DFT results

hexagonal sodium tin nitride (NaSnN) (space group P6_3mc, No. 186) was studied in r2SCAN+rVV10, where its ΔE_f equals -0.23 eV atom⁻¹.

Within r2SCAN+rVV10, tetragonal cesium manganese fluoride (CsMnF4) (space group P4/mbm, No. 127) is found to have a ΔE_f of -3.05 eV atom⁻¹.

cubic lanthanum platinum antimonide (LaPtSb) (space group F-43m, No. 216) was studied in HSE06 hybrid DFT, where its ΔE_f equals -1.37 eV atom⁻¹.

Within r2SCAN+rVV10, tetragonal thallium copper iron sulfide (TlCuFe2S4) (space group P4_122, No. 91) is found to have a ΔE_f of -0.49 eV atom⁻¹.

Within r2SCAN+rVV10, trigonal AgCaPO4 (space group P3m1, No. 156) is found to have a ΔE_f of -2.33 eV atom⁻¹.

trigonal Hf2N2Se (space group P-3m1, No. 164) was studied in r2SCAN meta-GGA, where its ΔE_f equals -1.88 eV atom⁻¹.

SrLaFe2O6 (space group R-3) was studied in r2SCAN meta-GGA, where its ΔE_f equals -2.55 eV atom⁻¹.

triclinic Na2Fe(SO4)2·2H2O (space group P-1, No. 2) was studied in r2SCAN meta-GGA, where its ΔE_f equals -1.53 eV atom⁻¹.

Within r2SCAN meta-GGA, orthorhombic lithium strontium nitride (LiSrN2) (space group Pnma, No. 62) is found to have a ΔE_f of -0.45 eV atom⁻¹.

Within r2SCAN meta-GGA, tetragonal Ra3Mo2O5N2 (space group I4/mmm, No. 139) is found to have a ΔE_f of -2.04 eV atom⁻¹.

Within r2SCAN meta-GGA, cubic Ti2NbAl intermetallic (space group Fm-3m, No. 225) is found to have a ΔE_f of -0.25 eV atom⁻¹.

rhombohedral LaAl(BO3)2 (space group R-3, No. 148) was studied in r2SCAN meta-GGA, where its ΔE_f equals -3.15 eV atom⁻¹.